DFT results

[DFT (r2SCAN)] Cu24Al7Sn (Pm-3m, No. 221), (100) slab: E_surf = 1.6 J m-2
[hybrid DFT (HSE06)] CaCu2O4 (P4_2/mmc, No. 131): calculated VBM–CBM gap = 2.1 eV
[the study of doping limits (r2SCAN+rVV10, against HSE06's band edges)] InGa3Sb3As (R3m, No. 160): n-type doping limit below the conduction band minimum = -0.45 eV, VBM-referenced Fermi energy at the hole-doping limit = -0.77 eV
[DFT (r2SCAN)] Tl2InCr2HfSe8 (C2/m, No. 12): E_form = -0.8 eV per atom